Calculated properties

| crystal | space group | system | functional | remark | result |
|---|---|---|---|---|---|
| DyNbO4 (dysprosium niobate) | I41/a, no. 88 | (001) slab | HSE06, as a correction to r2SCAN | 4f levels left out | electron affinity by HSE06 3.04 eV; ionisation energy by HSE06 8.49 eV |
| Rb2MgO2 (100) surface | I-42d, no. 122 | - | HSE06, as a correction to r2SCAN | from the mean of two faces 1.9 eV apart; a learned potential puts a cut that couldn't be used 0.20 J/m² lower; the crystal distorts in a learned potential | electron affinity by HSE06 -0.21 eV; ionisation energy by HSE06 at the most stable face 2.98 eV |
| Ac2S3 | Pnma | (013) surface | HSE06, as a correction to r2SCAN | - | electron affinity by HSE06 3.00 eV; ionisation energy by HSE06 at the most stable face 4.96 eV |
| ScGaO3 | C2/m | (100) surface | HSE06, as a correction to r2SCAN | - | electron affinity by HSE06 2.07 eV; ionisation energy by HSE06 7.40 eV |
| LaAsO4 (lanthanum arsenate) | I41/amd, no. 141 | (100) slab | HSE06, as a correction to r2SCAN | - | electron affinity by HSE06 2.48 eV; ionisation energy by HSE06 8.64 eV |
| ZnInAlO4 (110) surface | Cmcm, no. 63 | - | HSE06, as a correction to r2SCAN | - | electron affinity by HSE06 3.74 eV; ionisation energy by HSE06 7.09 eV |
| GdTaO4 | C2/c | (010) surface | HSE06, as a correction to r2SCAN | - | electron affinity by HSE06 2.73 eV; ionisation energy by HSE06 8.48 eV |